Simulation summary

r2SCAN+rVV10 predicts that tricarbonyl(cycloheptatriene)molybdenum adsorbed on a full inhibitor layer of acetylacetone (enol) (bound by Hacac → C5H7O2* + ½ H2; 2.7 per nm²), less one molecule per cell, on clean (110) surface of tungsten (in-plane cell area 1.48 nm²) has a d(C_ads–W_surf), shortest of 2.11 Å, a d(Mo_ads–W_surf), shortest of 2.78 Å, a vertical distance of the precursor's Mo above the undisturbed layer's highest heavy atom of -0.9 Å and a total Bader charge of the adsorbed molecule of -2.43 e.